With r²SCAN, we obtain for PuNp4S5 in #87 a Np-projected spin moment magnitude from a calculation with spin-orbit coupling of 3.48 Bohr magnetons and a Pu-projected spin moment magnitude from a calculation with spin-orbit coupling of 4.70 Bohr magnetons.

With r2SCAN+U, we obtain for Ga3FeLa4O12 in #2 a mean net atomic charge of La from Bader analysis of 2.16 e, a mean net atomic charge of Fe from Bader analysis of 1.91 e, a mean net atomic charge of Ga from Bader analysis of 1.99 e and a mean net atomic charge of O from Bader analysis of -1.38 e.

With r²SCAN, we obtain for Rh2PuSi2 in #139 a net magnetic moment μ of 0.00 μB per atom.

Calculations on YFe4Si2 in Pnnm with r²SCAN yield a 4d orbital population per Y atom (occupied states) of 2.4, an Y 4d-band center vs. E_F (occupied states) of -2.65 eV, a 3d orbital population per Fe atom (occupied states) of 6.8, a Fe 3d-band center vs. E_F (occupied states) of -2.44 eV, a 3p orbital population per Si atom (occupied states) of 3.2 and a Si 3p-band center vs. E_F (occupied states) of -3.51 eV.

With HSE06, we obtain for Zn2RaP2 in #139 a theoretical VBM–CBM gap of 0.68 eV.

With r²SCAN, we obtain for Ag5Mg2 in #15 an absorption cross section per unit volume of a small sphere in water from 400 to 700 nm of 19 μm²/μm³ and an absorption cross section per unit volume of a small sphere in water from 700 to 1350 nm of 1.2 μm²/μm³.

Calculations on C14H26N4 in #2 with r2SCAN+rVV10 yield a stiffness coefficient c11 of 14.9 GPa, a stiffness coefficient c12 of 5.5 GPa, a stiffness coefficient c13 of 10.4 GPa, a stiffness coefficient c22 of 23.3 GPa, a stiffness coefficient c23 of 5.7 GPa and a stiffness coefficient c33 of 24.9 GPa.

With r²SCAN, we obtain for InMgLaGe2 in #156 a magnitude of the Mg quadrupole coupling constant of 2.92 MHz, a highest pure quadrupole resonance frequency of magnesium of 0.875 MHz, an electric field gradient V_zz at In of -3.16 ×10²¹ V/m², a quadrupole asymmetry parameter for indium of 0.00, a magnitude of the In quadrupole coupling constant of 58.9 MHz and a highest pure quadrupole resonance frequency of indium of 9.82 MHz.